Calculated properties

Fe₄BaAs₁₂ (space group Im3̄, no. 204) / r2SCAN / ΔHf -0.25 eV atom⁻¹
α-AlNaH₄ / r2SCAN / magnetic moment 0.00 μ_B/atom
Pd3Ag5Cd8 (space group P4/mmm) / r2SCAN / spectral width of the hyperbolic region 0.00 eV / chroma C* 16 / L* value 85 / color coordinate a* 12 / yellowness (b*) 11 / smallest eigenvalue of the plasma frequency tensor 6.65 eV
PdLiH (space group P4/mmm, no. 123) / PBEsol / calculated density 6.37 g/cc / total DOS at the Fermi energy 0.15 per eV per atom
B2 ZnY / PBEsol / ρ(300 K) for 8 nm × 8 nm wire 74.2 uOhm cm
SrSiN2 (space group I-42d) / r2SCAN+rVV10 / magnetic moment 0.00 μ_B/atom
K2TaSbO6 (space group Imma), temperature: 300, grain: 20 / r2SCAN / largest principal value of the r2SCAN BTE lattice thermal conductivity tensor at room temperature 5.07 W/m·K / direction-averaged phonon thermal conductivity of the isotopically pure crystal at room temperature from the Boltzmann transport equation with r2SCAN 4.50 W/m·K / four-phonon contribution to the total scattering rate of heat-carrying phonons at room temperature (BTE, r2SCAN) 14 % / phonon mean free path at 50% cumulative lattice thermal conductivity at room temperature (BTE, r2SCAN) 16.7 nm
HfNa₂F₆ (space group P3̄1m, no. 162) / PBE0 / magnetic moment 0.00 μ_B/atom
PdLi₂H₃ (space group Cmcm, no. 63) / r2SCAN / volume 8.0 Å³/atom
Cs2Sn2BrCl5 (space group P21/c) / DD-RSH-CAM with spin-orbit coupling / computed minimum direct energy gap less the fundamental gap with the dielectric-dependent range-separated hybrid DD-RSH-CAM 0.00 eV
RhLaAsO (space group P4/nmm, no. 129) / r2SCAN / calculated density 7.56 g/cc / decomposition energy ΔEd (compound minus competing phases) -98 meV/atom / cohesive energy Ec 5.94 eV atom⁻¹ / total DOS at the Fermi energy 0.38 per eV per atom
PbCdHf2O6 (space group R3) / r2SCAN / calculated density 9.59 g/cc / decomposition energy ΔEd (compound minus competing phases) 45 meV/atom / cohesive energy Ec 6.10 eV atom⁻¹